Calculated properties

r2SCAN+U and HSE06 predicts that Ba2W3O10 [C2/m] has a strongest infrared line of 150 cm-1, a strongest infrared line's intensity of 2598 km/mol, a total infrared intensity of 19183 km/mol and a highest polar longitudinal frequency of 900 cm-1.
r2SCAN predicts that SrAlSi5O2N7 [P1] has a strongest infrared line of 882 cm-1, a strongest infrared line's intensity of 1708 km/mol, a total infrared intensity of 17601 km/mol and a highest polar longitudinal frequency of 1193 cm-1.
r2SCAN and HSE06 predicts that K2Na2Gd4Nb2O13 [C2/c] has a strongest infrared line of 385 cm-1, a strongest infrared line's intensity of 1427 km/mol, a total infrared intensity of 15757 km/mol and a highest polar longitudinal frequency of 849 cm-1.
r2SCAN+rVV10 and r2SCAN gives AgC3N2H6S [P-1] a strongest infrared line of 2131 cm-1, a strongest infrared line's intensity of 904 km/mol, a total infrared intensity of 2289 km/mol and a highest polar longitudinal frequency of 3497 cm-1.
r2SCAN gives Sr2PdH4 [Pnma] a strongest infrared line of 418 cm-1, a strongest infrared line's intensity of 891 km/mol, a total infrared intensity of 6547 km/mol and a highest polar longitudinal frequency of 1479 cm-1.
r2SCAN+rVV10 and r2SCAN gives AuScTe₂ [P4̄2₁m, tetragonal] a strongest infrared line of 162 cm-1, a strongest infrared line's intensity of 465 km/mol, a total infrared intensity of 1333 km/mol and a highest polar longitudinal frequency of 233 cm-1.
r2SCAN predicts that CaAl₂Si₂O₈ [P2₁, monoclinic] has a strongest infrared line of 951 cm-1, a strongest infrared line's intensity of 1288 km/mol, a total infrared intensity of 8708 km/mol and a highest polar longitudinal frequency of 1162 cm-1.
r2SCAN and HSE06 predicts that Er2CuB4O10 [P21/c] has a strongest infrared line of 1123 cm-1, a strongest infrared line's intensity of 3686 km/mol, a total infrared intensity of 15432 km/mol and a highest polar longitudinal frequency of 1301 cm-1.
r2SCAN gives BaH2TeO2F4 [Pmn21] a strongest infrared line of 3468 cm-1, a strongest infrared line's intensity of 1450 km/mol, a total infrared intensity of 5697 km/mol and a highest polar longitudinal frequency of 3545 cm-1.
r2SCAN+rVV10 and r2SCAN gives AlSiSe [R-3m] a strongest infrared line of 295 cm-1, a strongest infrared line's intensity of 503 km/mol, a total infrared intensity of 603 km/mol and a highest polar longitudinal frequency of 459 cm-1.
r2SCAN gives Sr₃MgSiN₄ [Pnna, orthorhombic] a strongest infrared line of 647 cm-1, a strongest infrared line's intensity of 1393 km/mol, a total infrared intensity of 8552 km/mol and a highest polar longitudinal frequency of 790 cm-1.
r2SCAN+rVV10 and r2SCAN gives C₂H₃InO₅ [I4̄2d, tetragonal] a strongest infrared line of 1574 cm-1, a strongest infrared line's intensity of 1118 km/mol, a total infrared intensity of 5391 km/mol and a highest polar longitudinal frequency of 3627 cm-1.
r2SCAN predicts that Sr2Mg2P3 [C2/m] has a strongest infrared line of 308 cm-1, a strongest infrared line's intensity of 612 km/mol, a total infrared intensity of 3305 km/mol and a highest polar longitudinal frequency of 381 cm-1.
r2SCAN predicts that TaNbO₅ [Pnma, orthorhombic] has a strongest infrared line of 619 cm-1, a strongest infrared line's intensity of 2618 km/mol, a total infrared intensity of 16573 km/mol and a highest polar longitudinal frequency of 1023 cm-1.
r2SCAN gives Mg₂InVN₄ [Pmn2₁, orthorhombic] a strongest infrared line of 653 cm-1, a strongest infrared line's intensity of 2863 km/mol, a total infrared intensity of 9369 km/mol and a highest polar longitudinal frequency of 841 cm-1.
r2SCAN predicts that Cd₄BeS₅ [I4̄, tetragonal] has a strongest infrared line of 479 cm-1, a strongest infrared line's intensity of 1192 km/mol, a total infrared intensity of 3663 km/mol and a highest polar longitudinal frequency of 507 cm-1.